PBE+D3(BJ) predicts that SnGeSe₂S₂ (P2/m) has an energy of mixing from SnGeSe4 and SnGeS4 in the P2/m structure of -0.126 meV/atom.